DFT results

Si-C bond breaking by HF in the water-solvated Si(CH₃)₃-CH₃ cluster model of a low-permittivity organosilicate, with 3 extra water molecules treated explicitly, 1 mol L⁻¹ etchant, direct pathway involving no adduct | DLPNO-CCSD(T)/CBS//B3LYP-D4 plus ωB97M-V/SMD solvation (remark: this method missed its lab check; the change with temperature is unreliable) | log10 of the Eyring rate per bond in s⁻¹ (80 °C, 1 mol/L of etchant) -14.0